DFT results

wurtzite GaN, cobalt interstitial, net magnetization 3 μB (q = +2), 2 μB (q = +1) | HSE06 + one-dimensional multiphonon theory (remark: other routes probably dominate; such values missed their lab check badly, and real capture can be far faster) | direct MPE electron capture cross section at 300 K (initial charge +2) 9.9e-22 cm² | direct MPE electron capture cross section at 150 K (initial charge +2) 3.2e-22 cm² | direct MPE electron capture cross section at 450 K (initial charge +2) 5.8e-21 cm² | electron capture coefficient Cn at 300 K by direct multiphonon capture, initial charge state +2 2.6e-14 cm³/s | activation energy of the electron capture cross-section near 300 K, charge state +2 0.09 eV
beta-Si₃N₄, substitutional lead impurity at the silicon site, net magnetization 1 μB (q = -1), 0 μB (q = -2) | DD-r2SCAN + one-dimensional multiphonon theory with HSE06 coupling (remark: one charge is never the lowest (negative U); it has rearranged away from the named sites; one vibration describes it poorly; from an extrapolated curve; other routes probably dominate; such values missed their lab check badly, and real capture can be far faster) | hole capture cross section by direct multiphonon emission at 300 K for the defect in charge state -2 1.6e-23 cm²
monoclinic HfO₂, complex formed by a hydrogen interstitial and a hydrogen interstitial, net spin moment: 1 μB for charge -1, 0 μB for charge -2, metastable defect configuration for charge -2 | HISS + one-dimensional multiphonon theory with HSE06 coupling (remark: one charge is never the lowest (negative U); the pair isn't bound at some charges; one vibration describes it poorly; such values missed their lab check badly, and real capture can be far faster) | direct MPE electron capture cross section at 300 K (initial charge -1) 3.9e-16 cm²
4H-SiC, cobalt interstitial, net spin moment: 2 μB for charge +1, 1 μB for charge 0, metastable defect configuration for charge 0 | r2SCAN + one-dimensional multiphonon theory with HSE06 coupling (remark: one charge is never the lowest (negative U); one vibration describes it poorly; from an extrapolated curve; other routes probably dominate; such values missed their lab check badly, and real capture can be far faster) | direct MPE electron capture cross section at 300 K (initial charge +1) 3.9e-14 cm²
diamond cubic Si, complex formed by a substitutional platinum dopant and a substitutional zinc dopant, net magnetization 0 μB (q = 0), 1 μB (q = -1) | HSE06 + one-dimensional multiphonon theory (remark: from an extrapolated curve; such values missed their lab check badly, and real capture can be far faster) | direct MPE electron capture cross section at 300 K (initial charge 0) 3.3e-15 cm² | direct MPE electron capture cross section at 150 K (initial charge 0) 4.3e-15 cm² | direct MPE electron capture cross section at 450 K (initial charge 0) 2.5e-15 cm² | electron capture coefficient Cn at 300 K by direct multiphonon capture, initial charge state 0 6.8e-08 cm³/s | activation energy of the electron capture cross-section near 300 K, charge state 0 -0.01 eV
α-quartz SiO₂ [P3₂21], oxygen vacancy, net spin moment: 1 μB for charge +1, 0 μB for charge 0, metastable defect configuration for charge 0 | HSE06 + one-dimensional multiphonon theory (remark: one charge is never the lowest (negative U); other routes probably dominate; such values missed their lab check badly, and real capture can be far faster) | direct MPE electron capture cross section at 300 K (initial charge +1) 2.3e-15 cm² | direct MPE electron capture cross section at 150 K (initial charge +1) 2.1e-15 cm² | direct MPE electron capture cross section at 450 K (initial charge +1) 3.9e-15 cm² | electron capture coefficient Cn at 300 K by direct multiphonon capture, initial charge state +1 3.9e-08 cm³/s | activation energy of the electron capture cross-section near 300 K, charge state +1 0.02 eV